DFT results

1. ordered Sn0.125Ge0.125Si0.75 in P-42m, +2.25% [110] uniaxial strain, lateral dimensions fixed: PBEsol (remark: doubtful: the gap is so narrow that the bands may be crossed or inverted) theoretical band gap 0.0 eV
2. ordered WSe0.5Te1.5 in P-3m1, ordered P-3m1 structure with 20% unlike-atom pairs: PBE+D3(BJ) formation energy -0.2 eV/atom